First-principles data

We ran r2SCAN meta-GGA on molecular O₂ at an interstitial site in a-In-Ga-O (In:Ga atomic ratio 1:2) (defect charge 0, O₂ in the triplet state, with no O–metal bonding) (remark: a learned potential made the glass) and found that its O-O bond length is 1.210 Å, its highest harmonic wavenumber of the defect's atoms, with the host held is 1530 cm-1 and its mean Bader charge of that O is -0.07 e. We ran RPBE//r2SCAN+rVV10 on the reaction 1/2 H2(g) → H(surface) on clean RuAl(110) surface after uptake of 16.0 H atoms/nm² (1.00 nm² slab cell) (remark: r2SCAN+rVV10 missed its lab check; r2SCAN+rVV10's magnetism here may be an artefact) and found that its mean reaction energy (from zero up to this coverage) is -0.39 eV and its mean reaction energy (from 12.0 per nm² up to this coverage) is -0.21 eV.